First-principles data

Crystal; Case; Theory; Remark; Surface excess energy per unit area, averaged over the top and bottom surfaces and referenced to the crystal and free NH3 and H2O at 0 K [J m⁻²]; Energy above the monoclinic bulk (space group P21/c), with NH3 and H2O referenced to the free molecules at 0 K [meV per cation]; Energy of the substituted film plus released H2O minus that of the bare film plus consumed NH3, per 3 O replaced by 2 N [eV]
free-standing (101) slab of polar orthorhombic (Pca21) ZrO2 with 8 cation layers; polar axis c, with 1 × (3 O replaced by 2 N) on each face per 37 Å² cell, faces named by its polarization as cut; one-shot HSE06 on r2SCAN+rVV10 orbitals and geometries; "not checked against measurements; the film left that phase as it relaxed, and what it became depends on the search"; 3.362; 1035.0; 3.661